Calculated properties

r2SCAN+rVV10 predicts that K6Br2Cl3F (C2/m) has a hole eff. mass (b direction) of 1.2 m₀, an effective mass of holes at 12° to the c-axis of 13 m₀ and a hole effective mass at 12° from the a* axis of 27 m₀.

r2SCAN gives rhombohedral TiV(PO<sub>4</sub>)<sub>3</sub> (R3c, #161) an ab-plane hole mass of 5.7 m₀ and a m*<sub>h</sub>,∥c of 5.2 m₀.

r2SCAN+rVV10 predicts that hexagonal Tl<sub>3</sub>SeI (P6<sub>3</sub>/mmc, #194) has an ab-plane hole mass of 0.50 m₀ and a m*<sub>h</sub>,∥c of 0.66 m₀.

r2SCAN gives monoclinic Sr<sub>2</sub>PdNpO<sub>6</sub> (C2/m, #12) an effective mass of holes at 4° to the c-axis of 1.5 m₀, a hole eff. mass (b direction) of 3.0 m₀ and a hole effective mass at 4° from the a* axis of 9.4 m₀.

r2SCAN+U gives trigonal Ba<sub>3</sub>UHf<sub>2</sub>O<sub>9</sub> (P-3m1, #164) an ab-plane hole mass of 3.4 m₀.

r2SCAN+rVV10 predicts that monoclinic RbCuRhCl<sub>6</sub> (C2, #5) has a hole effective mass at 23° from [10−1] of 7.8 m₀, a hole eff. mass (b direction) of 10 m₀ and a hole effective mass at 15° from [101] of 23 m₀.

r2SCAN+rVV10 predicts that orthorhombic KCuBr<sub>2</sub> (Cmcm, #63) has a m*<sub>h</sub>,∥c of 1.1 m₀, an effective mass of holes in the a direction of 4.5 m₀ and a hole eff. mass (b direction) of 11 m₀.

r2SCAN predicts that orthorhombic Zn<sub>2</sub>GeAs<sub>4</sub> (Pnma, #62) has a hole eff. mass (b direction) of 0.44 m₀, a m*<sub>h</sub>,∥c of 0.53 m₀ and an effective mass of holes in the a direction of 0.78 m₀.

r2SCAN predicts that Sr3ZrSi2O9 (P21/c) has a hole effective mass at 27° from [101] of 3.4 m₀, a hole eff. mass (b direction) of 9.1 m₀ and a hole effective mass at 7° from [10−1] of 13 m₀.

r2SCAN+U gives rhombohedral Fe<sub>2</sub>Cr(PO<sub>4</sub>)<sub>3</sub> (R-3c, #167) an ab-plane hole mass of 7.2 m₀ and a m*<sub>h</sub>,∥c of 6.5 m₀.

r2SCAN predicts that trigonal K<sub>3</sub>InC<sub>12</sub>O<sub>12</sub>F<sub>18</sub> (P-3, #147) has an ab-plane hole mass of 33 m₀.

r2SCAN+rVV10 predicts that Ba8PN3Br4 (R-3m) has an ab-plane hole mass of 2.9 m₀ and a m*<sub>h</sub>,∥c of 8.2 m₀.

r2SCAN predicts that monoclinic hafnium(IV) nitride (C2/m, #12) has a hole effective mass at 16° from the a* axis of 0.49 m₀, a hole eff. mass (b direction) of 1.1 m₀ and an effective mass of holes at 16° to the c-axis of 1.1 m₀.

r2SCAN+rVV10 gives C12H8Br2N2O2 (P21/c) a hole eff. mass (b direction) of 2.0 m₀.

r2SCAN+U predicts that NiCr2TiO6 (R3) has an ab-plane hole mass of 8.6 m₀ and a m*<sub>h</sub>,∥c of 5.2 m₀.

r2SCAN+rVV10 predicts that trigonal NaAgNpCl<sub>6</sub> (P-31c, #163) has an ab-plane hole mass of 6.5 m₀ and a m*<sub>h</sub>,∥c of 5.4 m₀.

r2SCAN gives monoclinic TmMoO<sub>4</sub>Cl (C2/m, #12) a m*<sub>h</sub>,∥c of 0.55 m₀.

r2SCAN+rVV10 predicts that C7H9ClN4O2 (P-1) has an effective mass of holes in the a direction of 6.0 m₀, a hole mass 2° off the (010) normal of 18 m₀ and a hole eff. mass (8° from ab-plane normal) of 41 m₀.

r2SCAN+rVV10 predicts that monoclinic Mg<sub>3</sub>(TeO<sub>3</sub>)<sub>2</sub>Br<sub>2</sub> (C2/m, #12) has a m<sub>h</sub>* along [101] of 2.4 m₀, a hole eff. mass (b direction) of 4.9 m₀ and a hole effective mass at 11° from [10−1] of 6.0 m₀.

r2SCAN+U predicts that monoclinic Ca<sub>2</sub>InMoO<sub>6</sub> (C2/m, #12) has a hole eff. mass (b direction) of 5.1 m₀ and a hole effective mass at 14° from [10−1] of 17 m₀.

r2SCAN+rVV10 gives monoclinic Rb<sub>3</sub>KNp<sub>2</sub>Te<sub>6</sub> (C2/m, #12) a hole eff. mass (b direction) of 0.55 m₀ and a m*<sub>h</sub>,∥c of 3.9 m₀.

r2SCAN+U+rVV10 predicts that tetragonal Sr<sub>3</sub>Fe<sub>2</sub>O<sub>5</sub>Br<sub>2</sub> (I4/mmm, #139) has an ab-plane hole mass of 0.69 m₀.

r2SCAN+U+rVV10 gives Ca2MnCl6 (Pnnm) a hole eff. mass (b direction) of 3.5 m₀ and an effective mass of holes in the a direction of 6.7 m₀.

r2SCAN+rVV10 gives monoclinic Cs<sub>2</sub>SrCeSe<sub>4</sub> (P2/m, #10) a hole effective mass at 18° from the a* axis of 0.80 m₀, a hole eff. mass (b direction) of 1.0 m₀ and an effective mass of holes at 18° to the c-axis of 1.2 m₀.